Computed values

rhombohedral Sb2Te3, ultrathin sheet, 3-layer-thick film
functional: r2SCAN+D3(BJ)
cleavage energy: 0.3 J m-2

monoclinic MoSe2 in P21/m, ultrathin sheet, 2-layer-thick film
functional: r2SCAN+D3(BJ)
cleavage energy: 0.4 J m-2

orthorhombic ZnSn3O4 in Pmm2, ultrathin sheet, thickness 1 layer
functional: DFT-LDA
cleavage energy: 0.3 J m-2

rhombohedral C in R-3m, ultrathin sheet, 3-layer-thick film
functional: DFT-LDA
cleavage energy: 0.6 J m-2